Computed values

Crystal; Case; Theory; Remark; ⁷¹Ga quadrupolar coupling constant C_Q [MHz]
amorphous InGaZnO4; "Ga atom (bonded to 6 O; to 5 O without the defect; 2.66 Å from the defect) at interstitial H (charge -1; as a hydroxyl; nearest metals Ga at 2.2 Å, Ga at 2.5 Å, Ga at 2.7 Å, Zn at 2.8 Å and In at 3.0 Å)"; HSE06 on r2SCAN geometries; "such values missed their lab check; a learned potential made the glass; metals trap two of the electrons, and in HSE06 such forms are almost never as stable as charge +1; includes a lasting rearrangement of the glass"; -20.1